DFT results

PBEsol on HSE06 geometries run on wurtzite ZnO (P63mc), Ga on Zn's site next to a vacancy of Zn, charge 0, spin 1/2, about C1 symmetry, nucleus: Zn with 4 O at 1.97 to 1.98 Å, 3.55 Å from the atom with the most spin finished: eQV_zz/h (⁶⁷Zn) = -0.56 MHz, Voronoi atomic spin population ρ = 0.002 electrons